Calculated properties

underdense amorphous InGaZnO4 of density 4.75 g/cm³, In atom (with a share of the trapped electrons; neighbours O at 2.12 and 2.19 Å; nearest metal In at 3.39 Å; 3.6 Å from the defect) at interstitial H (charge -1; as a hydroxyl; nearest metals Zn at 2.5 Å, In at 2.7 Å, In at 2.7 Å, Ga at 2.9 Å and Ga at 3.6 Å) by r²SCAN (remark: not checked against measurements; a learned potential made the glass; it may ionize in a larger cell; metals trap two of the electrons, and in HSE06 such forms are almost never as stable as charge +1; without the cell's charged background, about 0.2 eV higher per unit of positive charge; with the core hole its sign may differ) => initial-state In 1s core-level shift (CLS) from the mean In binding energy in the defect-free film -0.37 eV, change in the atom's initial-state In 1s binding energy on introducing the defect -0.25 eV